We ran optB88-vdW//rev-vdW-DF2 on MoCl$_5$* dissociation to MoCl$_4$* + Cl* on Cl/Mo(321) with an initial coverage of 7.2 Cl atoms/nm² (lateral cell area: 1.11 nm²) (remark: the same calculation in rev-vdW-DF2 missed its lab check on clean surfaces' barriers; the barrier may be too high, as the path starts above the reactants' lowest state; the layer rearranges into a higher form than its reference, and a lower one may exist; no saddle was found on the path; the clean surface's value is doubtful) and found that its peak energy shift ΔE$_{peak}$ vs. the clean surface (proposed path, gas-referenced energies) is 4.65 eV.